Simulation summary

| Crystal | Space group | Functional | Remark | Energy of mixing from PdS2 and PtS2 in the P-3m1 structure [meV/atom] |
|---|---|---|---|---|
| PdPtS4 | P2/m, no. 10 | SevenNet-0 (machine-learned potential) | doubtful: it includes the strain energy of another functional's geometry | -3.615 |
| Pd3PtS8 | P-3m1, no. 164 | r²SCAN+rVV10 | doubtful: it includes the strain energy of another functional's geometry | 1.724 |